DFT results

PET-OMat-S (machine-learned potential) predicts that the VTaGe (100) surface [P4/nmm] (3.6 Å slab) has a surface energy of 2.2 J/m².
r2SCAN predicts that the CuCo₃Ru (112̄0) surface [R3m] (5.1 Å slab) (remark: doubtful: it includes the strain energy of another functional's geometry) has a surface energy of 2.4 J/m².
AM05 gives the In₂La₃Ge (101̄0) surface [P3̄m1] (9.3 Å slab) (remark: doubtful: it includes the strain energy of another functional's geometry) a surface energy of 1.0 J/m².
BLYP predicts that the Zn₂ZrSc (110) surface [P4/mmm] (6.9 Å slab) has a surface energy of 1.3 J/m².